YAu2 (I4/mmm), (001) surface, 8.9 Å film; r²SCAN+SOC (remark: doubtful: it includes the strain energy of another functional's geometry); surface formation energy 1.39 J m-2
CoPdP (#129), (100) face, t<sub>film</sub> = 3.6 Å; HSE (remark: doubtful: it includes the strain energy of another functional's geometry); surface formation energy 1.78 J m-2
ZrAl<sub>2</sub>Si (#139), (100) face, t<sub>film</sub> = 5.7 Å; r²SCAN; surface formation energy 1.76 J m-2
Nb6FeAs2 (P-62m), (10-10) surface, 12.2 Å film; r²SCAN; surface formation energy 1.76 J m-2